Simulation summary

TaRu2Fe (Fm-3m, no. 225); PBEsol (remark: doubtful: two programs disagree under PBEsol); density of states within about 0.4 eV of the Fermi level 0.716 states/eV per atom
RuWO5 (Amm2, no. 38), under -0.75% of biaxial strain in the (100) plane (on the ordered crystal's own axes); OFR2; density of states within about 0.4 eV of the Fermi level 0.267 states/eV per atom